At the the RPA on a reaction (on r2SCAN's orbitals) level, rhombohedral Ca2CuSnGeAs (space group #160) (reaction: uptake_N2) shows an energy given off on taking up N2 by the RPA of 1.45 eV per molecule.

According to the RPA on a reaction (on r2SCAN's orbitals), LaAuSn (space group P63mc) (reaction: uptake_N2) has an energy given off on taking up N2 by the RPA of 0.96 eV per molecule.

At the the RPA on a reaction (on r2SCAN's orbitals, with some energies from r2SCAN) level, cubic Mg3GePo4 (space group #221) (reaction: uptake_N2) (remark: from its rivals) shows an energy given off on taking up N2 by the RPA of 1.03 eV per molecule.

At the the RPA on a reaction (on r2SCAN's orbitals, with some energies from r2SCAN) level, orthorhombic Mn2B (space group #70) (remark: from its rivals) shows an energy given off on taking up N2 by the RPA of 3.19 eV per molecule.

At the the RPA on a reaction (on r2SCAN's orbitals) level, hexagonal SrIn2 (space group #194) (reaction: uptake_N2) shows an energy given off on taking up N2 by the RPA of 0.54 eV per molecule.